compound	space group	system	theory	remark	total magnetization of the cell [μ_B]	largest local magnetic moment (spin contribution) [μ_B]
Ni3Au3Te8	R-3m	Fe substituting for Au (4-fold site), 1 in 6	DFT-HSE06	doubtful	3.049	3.395
In₄Ga₂P₅As	Pm, no. 6	V_In (q = 0) defect (site 1 of 4), 24-atom host supercell	DFT-r2SCAN	-	1.066	0.446
ScSbO₄	P2₁/c, no. 14	V_Sb (q = 0) defect, 24-atom host supercell	DFT-r2SCAN	-	5	1.120
RbAlC₂O₆	R-3, no. 148	Ge_Al defect, on 1 of 4 sublattice sites	DFT-PBEsol	-	1	0.259
3R-AgInO₂	-	Cr_Ag defect, 14.3% Cr doping	SOGGA	doubtful: the moment doesn't fit the electron count, so bands are partly filled on this k-mesh	4.888	3.824
ferroelectric LiNbO₃	-	Ta_Li defect, on 1 of 14 sublattice sites	DFT-r2SCAN	-	4	0.264
InGaSSe	C2/m	As substituting for S, 1 in 6	r²SCAN+D3(BJ)	doubtful	0.334	0.116
BaTiO3	Amm2	Cd substituting for Ti, 1 in 8	r²SCAN+D3(BJ)-ATM	doubtful: the moment doesn't fit the electron count, so bands are partly filled on this k-mesh	1.353	0.161
alpha-NiMoO₄	-	Ga_Ni defect (site 1 of 2), on 1 of 4 sublattice sites	r²SCAN+rVV10	-	5	1.648
In7GaPAs7	P1	neutral In vacancy (site 3 of 7), 32-atom cell	vdW-DF-cx	doubtful	0.130	0.053
rutile-type SiO₂	-	Na_Si defect, on 1 of 16 sublattice sites	EV93	doubtful: the moment doesn't fit the electron count, so bands are partly filled on this k-mesh	1.919	0.224
BiTaO4	Pnc2	Sn substituting for Bi, 1 in 4	r²SCAN+D3(BJ)-ATM	-	1	0.209